When the reaction O-Sn(NMe2)3* + O3 → O-Sn(NMe2)2(NMeCH2-OOOH)* (oxidant's insertion; following O-H* + Sn(NMe2)4 → O-Sn(NMe2)3* + HNMe2; the grafted Sn is bonded to one O of the surface) on α-cristobalite SiO2(101) with 4.9 single silanols per nm² (1.63 nm² cell) is calculated with transition-state theory on RPBE//r2SCAN+rVV10 (remark: not checked against measurements; a higher saddle may lie on the way; a lower path may exist; one determinant describes ozone poorly), the log10 of the rate of crossing the barrier in s⁻¹ (from the gas at 1 Torr, per free site, 300 °C) is 2.2 and the log10 of the rate of crossing the barrier in s⁻¹ (from the gas at 1 Torr, per free site, 400 °C) is 2.1.

When the band of the scissor of BH2 bonded to Ge and Si (one mode per cell) at the reacting site after the step BH3(g) + H* → BH2* + H2(g) (at a surface Ge atom next to Si) on H-covered Si(001)-2×1 (2.4 nm² cell) is calculated with rev-vdW-DF2 (remark: not checked against measurements; the product may have lower forms), the infrared intensity (per cell, field normal to the surface) is 7.9 km/mol.

We ran transition-state theory on r2SCAN+rVV10 on one H2 molecule in borosilicate glass with four B to 15 Si (modelled as Si30B8O72) (at one cell's bottleneck, in a ring of 7 Si and 7 O atoms, centred 2.06 Å from the nearest atom of the undisturbed glass, closest contact H to O 2.16 Å) (remark: not checked against measurements; the glass is a bond-switching model; uncertain by an order of magnitude or more; a real film may be far more permeable) and found that its log10 of the permeability in mol/(m s Pa) (that cell's, dilute gas, 25 °C) is -20.0, its log10 of the permeability in mol/(m s Pa) (that cell's, dilute gas, 200 °C) is -17.4, its log10 of the permeability in mol/(m s Pa) (that cell's, dilute gas, 400 °C) is -16.1 and its log10 of the permeability in mol/(m s Pa) (that cell's, dilute gas, 900 °C) is -14.6.

When an O atom (bonded to 3 In; 3.99 Å from the defect) at interstitial H (charge +1; as a hydroxyl; nearest metals In at 2.8 Å, Zn at 2.9 Å, In at 3.0 Å, Zn at 3.0 Å and In at 3.1 Å) in low-density amorphous structure of InGaZnO4 at 5.24 grams per cubic centimetre is calculated with HSE06 on r2SCAN geometries (remark: such values missed their lab check; a learned potential made the glass; includes a lasting rearrangement of the glass), the quadrupole coupling C_Q of ¹⁷O is 4.43 MHz.

We ran r2SCAN meta-GGA on a Ti_{Al} center in α-alumina (#167) (remark: this charge state isn't settled) and found that its distance from the Ti atom to its nearest neighbour, O (charge 0) is 1.92 Å, its displacement of the Ti atom from the lattice site (charge 0) is 0.06 Å, its distance from the Ti atom to its nearest neighbour, O (charge -1) is 2.03 Å and its displacement of the Ti atom from the lattice site (charge -1) is 0.09 Å.

When the gas-phase reaction MoHCp(CO)3 → MoCp(CO)3 + H is calculated with a collision-limit estimate on r2SCAN-D4//PBE0-D3(BJ) with Lindemann falloff (remark: not checked against measurements), the log10 of an upper bound on the rate constant in s⁻¹ (300 °C, in 100 Pa of N2) is -8.9.

When the reaction Ru(chd)(CO)3 → Ru(chd)(CO)2* + CO* (Ru(chd)(CO)3 = tricarbonyl(1,3-cyclohexadiene)ruthenium) at a full inhibitor layer of butanethiol (bound by BuSH → C4H9S* + ½ H2; 5.7 per nm²), less one molecule per cell, on clean Ru(0001) surface (10 Pa gas pressure, 1.57 nm² cell) is calculated with transition-state theory on rev-vdW-DF2//r2SCAN+rVV10 (remark: not checked against measurements; from a constrained structure, not a true saddle; other bonds change too; the inhibitors move aside, over an unknown barrier; the top may be a constrained point on the way into the layer; with estimated vibrations), the log10 of the net rate per site in s⁻¹, ignoring competing reactions (150 °C) is -18.8, the log10 of the net rate per site in s⁻¹, ignoring competing reactions (250 °C) is -15.9 and the log10 of the net rate per site in s⁻¹, ignoring competing reactions (350 °C) is -13.9.

We ran TASK on interstitial H near the interface of SiO2 on Si0.75Ge0.25(110) strained to Si (0.6 Å into the Si0.75Ge0.25 from interface 2, bonded to 1 O at charge +1, bonded to 1 Si at charge -1) (remark: one site in one model; a metastable level in HSE06; the same calculation in HSE06 missed its lab check) and found that its transition level above valence band of Si0.75Ge0.25 (0/-1) is 0.04 eV.

When a free-standing (100) film of 5 cation layers cut from α-PbO2-type (Pbcn) TiO2 (indexed on a 4.5 × 5.5 × 4.9 Å cell, bare) is calculated with HSE06 on r2SCAN+rVV10 geometries (remark: not checked against measurements; the k-mesh can miss a band edge), the ionisation energy (mean of both faces) is 8.89 eV, the electron affinity (mean of both faces) is 4.80 eV and the calculated band gap (counting any surface states) is 4.09 eV.

We ran rev-vdW-DF2//r2SCAN+rVV10 on the reaction HfCl4 → HfCl3* + Cl* at a full inhibitor layer of HCOOH (bound by HCOOH + OH* → CHO2* + H2O; 6.7 per nm²), less one molecule per cell, on a-HfO2 with a surface OH coverage of 6.7 per nm² (1.19 nm² supercell) (remark: not checked against measurements; one patch of a glass that a learned potential made; other bonds change too) and found that its reaction energy (from the separated reactants to the adsorbed products) is -1.29 eV.

When bis(cyclopentadienyl)ruthenium adsorbed on a full inhibitor layer of butanethiol (bound by BuSH → C4H9S* + ½ H2; 6.1 per nm²) on clean Cu(111) surface (10 Pa gas pressure, 1.48 nm² cell) is calculated with transition-state theory on r2SCAN+rVV10 (remark: not checked against measurements; with estimated vibrations), the log10 of the equilibrium fractional coverage by the intact molecule, ignoring reactions (250 °C) is -9.5.

We ran RPBE on Al on the Ti site at the (131) twin boundary in C54 TiSi2 (1 solute atom per 0.73 nm², axes chosen with a < b < c) (remark: not checked against measurements) and found that its segregation energy from a substitutional site in bulk TiSi2 (negative if bound) (most stable site) is -0.59 eV.

We ran r2SCAN+rVV10 on the etch step *Ti + *OH + HCl(g) → *Ti-Cl + H2O(g) (HCl turning OH into H2O) on TiN(111), with a full layer of O in the places of the next N, and H on one O in three (0.93 nm² cell) (remark: a surface atom is also pulled from its site) and found that its zero-point correction to the reaction energy (from the separated reactants to the separated products) is 0.05 eV.

We ran GGA-PBEsol on wurtzite AlN with 16.7% La on the cation sublattice (σ = 0, single SQS configuration, Al40La8N48) (remark: the same calculation in r2SCAN+rVV10 missed its lab check) and found that its electromechanical coupling kt² is 4.7 %.

When B on N's site in wurtzite GaN (P63mc) (charge +4, B relaxed off the site, like an interstitial beside a vacancy, no free-carrier scattering, 1e20 defects/cm³, 300 K, relaxation-time approximation) is calculated with HSE06 (partly with r2SCAN force constants) + T-matrix and Boltzmann transport (remark: the same calculation in r2SCAN missed its lab check on dopants that give free carriers; the defect's scattering is probably a little low; from a small supercell, whose images affect the defect strongly; the force constants are rough), the phonon frequency (below which 50% of the heat is carried) is 1.4 THz and the phonon mean free path (below which 50% of the heat is carried) is 1700 nm.

When hexafluoroacetylacetone (enol) adsorbed on Si0.5Ge0.5(100)-(2×1), with one H on each dimer atom (coverage 0.82 per nm², intact) is calculated with r2SCAN+rVV10 (remark: one random arrangement of the alloy; at best metastable, as a reacted form is lower in r2SCAN+rVV10), the net Bader charge on the adsorbate is -0.05 e and the vacuum level shift on adsorption is -0.05 eV.